First-principles data

Task: estimate the r²SCAN result for hexagonal BaYZn2Ge2 (P63/mmc).
Answer: log moment slope with log volume 1.14 and hydrostatic bulk modulus 61.1 GPa

Q: What does r²SCAN give for orthorhombic La2AgAl (Pmm2)?
A: The absorption of a small sphere in water (400 to 700 nm) is 18 μm²/μm³ and the absorption of a small sphere in water (700 to 1350 nm) is 4.4 μm²/μm³.

Q: What does r²SCAN give for hexagonal Ho3Mn3Ga2Si (P-62m)?
A: The bulk modulus is 79 GPa.

Task: estimate the r²SCAN result for AgGa6Al5 (C2/m).
Answer: permittivity at 633 nm (ε1) -31 and permittivity at 633 nm (ε2) 36